DFT results

Formula; Symmetry; Functional; Result
trigonal RbKNbBr6; #163; r2SCAN+rVV10; "electron eff. mass (ab plane) 8.7 m_e; effective electron mass in the c direction 7.5 m_e"
Rb2KSbSe4; I-42m; r2SCAN+rVV10; "electron eff. mass (ab plane) 0.78 m_e; effective electron mass in the c direction 0.82 m_e"
orthorhombic MnCr2TaO8; #65; r2SCAN+U; "effective electron mass in the c direction 0.91 m_e; electron m* (∥ b) 50 m_e"
triclinic CdC12N2H10Br2; #2; r2SCAN+rVV10; "electron effective mass at 5° from the b axis 2.2 m_e; electron effective mass along a direction 28° from [101] 35 m_e"
C17H14FNO3; P21; r2SCAN+rVV10; "electron effective mass along a direction 5° from [100] 15 m_e; electron m* (∥ b) 46 m_e"
K2NaUBr6; P21/c; r2SCAN+U; electron effective mass at 12° from the normal to the ab plane 45 m_e
Sn(PO4)(OH); P-1; r2SCAN meta-GGA; "electron effective mass along a direction 17° from [111] 0.53 m_e; electron effective mass along a direction 13° from [01−1] 0.54 m_e; electron effective mass along a direction 10° from [1−10] 0.59 m_e"
triclinic Fe9O10; #2; r2SCAN+U; "electron effective mass along a direction 22° from [100] 29 m_e; electron effective mass at 27° from the normal to the ab plane 31 m_e"
monoclinic Na2MgMn2O6; #12; r2SCAN+U; "electron m* (∥ b) 1.8 m_e; electron effective mass along a direction 11° from [100] 2.1 m_e; electron effective mass at 11° from the normal to the ab plane 4.5 m_e"
monoclinic TlCu3S2; #12; r2SCAN meta-GGA; "CB effective mass m_e* at 9° from the a* direction 0.33 m_e; electron m* (∥ b) 0.38 m_e; electron mass 9° off the c-axis 1.0 m_e"
monoclinic Tl3PaV2S6; #12; r2SCAN meta-GGA; "electron effective mass along a direction 20° from [10−1] 0.63 m_e; electron effective mass along a direction 8° from [101] 0.71 m_e; electron m* (∥ b) 1.2 m_e"
SrPdF4; Fddd; r2SCAN meta-GGA; "effective electron mass in the c direction 5.5 m_e; electron m* (∥ a) 8.1 m_e; electron m* (∥ b) 30 m_e"
monoclinic Cs2TlPb2F7; #12; r2SCAN meta-GGA; "electron effective mass along a direction 3° from [100] 0.73 m_e; electron m* (∥ b) 1.3 m_e; electron effective mass at 3° from the normal to the ab plane 3.2 m_e"
triclinic C12H6O4·2H2O; #2; r2SCAN+rVV10; "electron effective mass along a direction 3° from [100] 3.8 m_e; electron effective mass at 30° from the normal to the ac plane 5.0 m_e; electron effective mass along a direction 9° from [01−1] 9.1 m_e"
Li3CmS3; R-3; r2SCAN meta-GGA; "electron eff. mass (ab plane) 7.9 m_e; effective electron mass in the c direction 45 m_e"
triclinic Pd2CrO6; #2; r2SCAN+rVV10; "electron effective mass along a direction 7° from [100] 2.3 m_e; electron effective mass along a direction 6° from [011] 4.8 m_e; electron effective mass along a direction 10° from [1−11] 22 m_e"